With LAK on r2SCAN geometries, we obtain for bulk GaAs (F-43m) in which Al substitutes for 6.25% of the Ga (N_Al = 1.4×10²¹ cm⁻³) (periodic array of neutral dopants, at the undoped r2SCAN lattice, no spin-orbit coupling) (remark: not checked against measurements) a dopant scattering potential for electrons (rms matrix element times cell volume, between states 1.11 Å⁻¹ apart and 0.41 eV from the band edge) of 34 eV Å³. Calculations on an ordered monolayer of the thiol C10H5F17S (R-SH → RS* + ½ H2, R = 1H,1H,2H,2H-perfluorodecyl) on bare Cu(111) surface (3.04 molecules per nm², 1 per cell) with r2SCAN+rVV10 on rev-vdW-DF2 geometries (remark: not checked against measurements; without the metal adatoms that real thiolates bind) yield a reaction energy per molecule (from the uncoated surface and the gas, negative if favourable) of -2.24 eV. Calculations on the gas-phase silylation reaction CoCl2 + SiH4 → Co(SiH3)Cl + HCl with ωB97M-V//ωB97X-D3(BJ) (remark: not checked against measurements; the saddle lies below the separated products) yield an activation enthalpy at 298 K (from separated reactants, quartet path) of 133.5 kJ/mol. Calculations on Cu_ad on the Al-terminated (11-1) surface of CuAl (C2/m) (top atoms shifted to the lowest form found in the cut's own cell, cell with β = 125°) with r2SCAN + transition-state theory with r2SCAN vibrations (remark: this method missed its lab check on pure metals' adatoms; its lowest form is Cu on Al's site plus Al adatom; a lower form of the defect may exist; this form of the face wouldn't be stable in equilibrium; the path runs obliquely to this direction) yield a log10 of the defect's own diffusion coefficient in cm²/s at 300 °C (along [1-10]) of -7.8, a log10 of the surface mass-transport diffusivity δD in cm³/s at 100 °C (along [1-10], stoichiometric crystal) of -26.1, a log10 of the surface mass-transport diffusivity δD in cm³/s at 300 °C (along [1-10], stoichiometric crystal) of -20.5 and a log10 of the surface mass-transport diffusivity δD in cm³/s at 400 °C (along [1-10], stoichiometric crystal) of -19.0. With rev-vdW-DF2//r2SCAN+rVV10, we obtain for the etch step *WBr2 + *Br → WBr3(g) (the W is an adatom, and takes Br from the terrace) on W(110) with a terrace Br coverage of 0.9 nm⁻² (1.13 nm² cell) (remark: not checked against measurements; the open-shell product is less sure) an overall barrier (largest rise from any state to a later one, desorption included) of 6.98 eV. With r2SCAN+rVV10, we obtain for oxygen-doped wurtzite AlN (6.25% of the anion sites) with 2.08% compensating cation vacancies (stress-free, Al47N45O3 cell) a static permittivity perpendicular to c (at fixed strain) of 7.55 and a static permittivity along c (at fixed strain) of 9.19. With ωB97M-V/C-PCM//B3LYP-D4, we obtain for the aqueous cleavage of the Si-O bond of SiF2-O in the ring SiF2O(SiH2O)2 (a cluster model of strained SiO2) by HF (3 further explicit waters, etchant at 1 mol/L, associative path) (remark: this method missed its lab check) a Gibbs energy of the reactant complex relative to the separated reactants (25 °C) of 27.1 kJ/mol, a Gibbs energy of the first transition state relative to the separated reactants (Si-F forms and 2 H transfers, 25 °C) of 49.6 kJ/mol, a Gibbs energy of the intermediate relative to the separated reactants (adduct, 25 °C) of 43.2 kJ/mol, a Gibbs energy of the second transition state relative to the separated reactants (Si-O breaks and H transfer, 25 °C) of 38.7 kJ/mol and a Gibbs energy of the product complex relative to the separated reactants (25 °C) of 24.8 kJ/mol. Calculations on the first transition state in the aqueous oxidation of the Ge-Ge bond of GeH(GeH3)(OH)-GeH3 (a cluster model of germanium) by peracetic acid (3 further explicit waters, etchant at 1 mol/L, multistep oxidation; at this point: Ge-O forms and 2 H transfers) with ωB97M-V/SMD//B3LYP-D4 yield a Ge-Ge Wiberg bond order (bond to the leaving group) of 0.96, an intrinsic atomic orbital charge on the central Ge of 0.56 e, an intrinsic atomic orbital charge on the leaving Ge of 0.26 e and a Ge-O Wiberg bond order (forming bond) of 0.22.